Simulation summary

When AlMoRh2 in P4/mmm is calculated with hybrid DFT (HSE06), the average DOS within approximately ±0.2 eV of the Fermi level is 0.228 states/eV per atom and the mean magnitude of the group velocity on the Fermi surface is 8.047 10⁵ m/s.

When Ag2AlLa8 (010) in C2/m (7.7 Å thick film) is calculated with BLYP (remark: doubtful: the cells may differ in a second way, such as a distortion that only some of them made, so their differences needn't come from the stated change), the average DOS within approximately ±0.2 eV of the Fermi level is 1.449 states/eV per atom.